Computed values

Sc4Au3In intermetallic in R-3m, (11-20) surface plane, t_film = 4.8 Å by r2SCAN+SOC (remark: doubtful: it includes the strain energy of another functional's geometry) -> γ_surf 1.1 J m⁻²
Ti2V2GeSi in P4mm, Hf substituting for V, 1 in 8 by SG4 -> density of states N(E) averaged over approximately E_F ± 0.4 eV 0.647 states/eV per atom